- CaNiCu11 (C2/m): r²SCAN states at the Fermi level per eV per atom of its element (Ca 3d) 0.28, states at the Fermi level per eV per atom of its element (Ni 3d) 0.67, states at the Fermi level per eV per atom of its element (Cu 3d) 0.11
- SrSc₂O₄ (strontium scandate) (Fd-3m, No. 227): r²SCAN elastic constant (C11) 163 GPa, elastic constant (C12) 126 GPa, elastic constant (C44) 66.1 GPa
- Rb2ZnBr4 (Pnma): r2SCAN+rVV10 distance to the next valence band 0.00 eV
- Rb₂KUCl₆ (C2/m, No. 12): r2SCAN+U nearest neighbours (U–Cl) 2.77 Å, nearest neighbours (K–Cl) 3.05 Å, nearest neighbours (Rb–Cl) 3.29 Å
- Na2MnGeCl6 (R3): HSE06 theoretical least direct gap 4.33 eV
- CN₃SO₂F₃ (P2₁/c, No. 14): r2SCAN+rVV10 mean electron mass 9.50 electron masses
- WCr₃Ir₄ (I4/mmm, No. 139): r²SCAN volume 14.0 Å³ per atom
- SrInSn2 (P4/mmm): r²SCAN states at Fermi level with spin-orbit coupling 0.46 per eV per atom